Simulation summary

Within BEEF-vdW on rev-vdW-DF2 geometries, an ordered monolayer of the carboxylic acid C7H5F9O2 (R-COOH → RCOO* + H*, R = 1H,1H,2H,2H-perfluorohexyl, H* on a surface anion) on adsorbate-free anatase TiO₂(101) (remark: this kind of calculation missed its lab check) is found to have a surface coverage that minimizes the energy per molecule (out of 2.07, 2.58 and 3.45) of 2.58 molecules/nm².